DFT results

Q: What does RPBE on rescaled rev-vdW-DF2 geometries give for one nitrogen atom incorporated on the nickel sublattice of NiSi₂ at 3.8 Å below the silicon-terminated (111) face (N displaced from the lattice site after relaxation) (remark: the same calculation in rev-vdW-DF2 missed its lab check on pure metals; a whole plane shifted sideways, so it may depend on the slab's size)?
A: The E_f(N_Ni) vs. NH₃(g) − 3/2 H₂(g) and FM solid Ni is 3.50 eV.

Task: estimate the B2GP-PLYP-D3(BJ)//ωB97X-D3(BJ) result for the gas-phase dissociative electron attachment e⁻ + CuS → Cu + S⁻ (remark: not checked against measurements).
Answer: thermochemical reaction threshold ΔE(0 K) 0.81 eV

Task: estimate the DD-r2SCAN result for Pt on Ga's site in InGaZnO4 in P2/m (with its cations ordered, in its lowest form at each charge) (remark: not checked against measurements).
Answer: lowest principal value of the elastic dipole tensor for q = -1, E_F = E_VBM (positive = expansive) 3.3 eV, second-largest principal value of the elastic dipole tensor P_ij at q = -1 with the Fermi level at the valence band edge (positive sign for expansion) 8.2 eV and maximum principal elastic dipole, charge -1, E_F − E_VBM = 0 (positive for expansion) 19.2 eV

Q: What does GGA-PBEsol give for t-HfO₂ (P42/nmc) with 3.12% N on the anion sites and 1.56% compensating O vacancies (per O site) (fully relaxed Hf₃₂O₆₁N₂ supercell) (remark: the same calculation in r2SCAN+rVV10 missed its lab check; the tetragonal cell is distorted, and is tetragonal only on average)?
A: The energy above the polar orthorhombic phase (Pca2_1) is 54.4 meV per formula unit.